Computed values

Within DFT-PBEsol, ordered La₃Sb₀.₅As₁.₅Bi (space group #5) is found to have a calculated E_gap of 0.00 eV.